cubic Na2S(110) with a trigonal Co2AlSi2(01-11) overlayer, fit 4 was studied in r²SCAN+rVV10 with HSE06 band edges (remark: this method failed a lab check: a barrier's change between two metals on one substrate), where its electron barrier equals 0.687 eV and its hole barrier equals 2.90 eV. the interface between V(110) and ZnAl2O4(001) (spinel type) was studied in r²SCAN+rVV10 with HSE06 band edges, where its electron barrier equals 1.65 eV. cubic MgAl2O4(100) with a hexagonal Re(10-10) overlayer, fit 3 was studied in r²SCAN+rVV10 with HSE06 band edges (remark: this method failed a lab check: a barrier's change between two metals on one substrate), where its electron barrier equals 2.98 eV and its hole barrier equals 4.29 eV. Within r²SCAN+rVV10 with HSE06 band edges, the interface between CuAu(101) and ZrO2-ended BaZrO3(001) (cubic perovskite type) is found to have an electron barrier of 2.07 eV. Within r²SCAN+rVV10 with HSE06 band edges, orthorhombic Tl2BeF4(100) with a hexagonal MoN(11-20) overlayer (remark: this method failed a lab check: a barrier's change between two metals on one substrate) is found to have an electron barrier of 1.18 eV and a hole barrier of 3.89 eV. Within r²SCAN with HSE06 band edges, Rh on AlGaSb2(001) (remark: this method failed a lab check: a barrier's change between two contacts on one III–V crystal; this method failed a lab check: a barrier's change between two nitrides or other such compounds on Si or Ge) is found to have an electron barrier of 0.591 eV and a hole barrier of 0.257 eV. Within r²SCAN+rVV10 with HSE06 band edges, Fm-3m Cu(111) on P42/n Ag4SiO4(101) (remark: this method failed a lab check: a barrier's change between two metals on one substrate) is found to have an electron barrier of 0.272 eV and a hole barrier of 1.53 eV. Within r²SCAN+rVV10 with HSE06 band edges, P-3m1 Ag2F(01-11) on Fm-3m CaO(100) (remark: this method failed a lab check: a barrier's change between two metals on one substrate) is found to have an electron barrier of 3.25 eV and a hole barrier of 2.06 eV. P-6m2 MoP(10-10) on Imma Ca3GeO(121) was studied in r²SCAN+rVV10 with HSE06 band edges (remark: this method failed a lab check: a barrier's change between two metals on one substrate), where its electron barrier equals 0.969 eV and its hole barrier equals -0.360 eV. Within r²SCAN+rVV10 with HSE06 band edges, rhombohedral AlF3(01-12) with a tetragonal Ti5Si4(101) overlayer (remark: this method failed a lab check: a barrier's change between two metals on one substrate) is found to have an electron barrier of 2.88 eV and a hole barrier of 7.87 eV. Fd-3m LaRu2(110) on R-3 ZnSnF6(01-12) was studied in r²SCAN+rVV10 with HSE06 band edges (remark: this method failed a lab check: a barrier's change between two metals on one substrate), where its electron barrier equals 0.302 eV and its hole barrier equals 6.02 eV. Within r²SCAN with hybrid band edges, amorphous Sr0.5Ta0.5O1.5N0.17 deposited on 4H-SiC (remark: a learned potential made the glass; this method failed a lab check: barrier for electrons) is found to have an electron barrier of -0.0190 eV. Within r²SCAN+rVV10 with HSE06 band edges, tetragonal Bi2O2Se(101) with a 3C-Ag(100) overlayer, fit 2 (remark: this method failed a lab check: a barrier's change between two metals on one substrate) is found to have an electron barrier of -0.490 eV and a hole barrier of 1.44 eV. Within r²SCAN+rVV10 with HSE06 band edges, monolayer HfSe2 in contact with MoSi2(110) (remark: this method failed a lab check: a barrier's change between two contacts, against spectra) is found to have an electron barrier of 0.221 eV and a hole barrier of 0.915 eV. rhombohedral CaCN2(01-12) with a tetragonal SrGa4(112) overlayer was studied in r²SCAN+rVV10 with HSE06 band edges (remark: this method failed a lab check: a barrier's change between two metals on one substrate), where its electron barrier equals 2.08 eV and its hole barrier equals 2.78 eV. Within r²SCAN+rVV10 with HSE06 band edges, I4/mmm In(110) on Pn-3m Ag2O(100) (remark: this method failed a lab check: a barrier's change between two metals on one substrate) is found to have an electron barrier of 0.00610 eV and a hole barrier of 1.02 eV.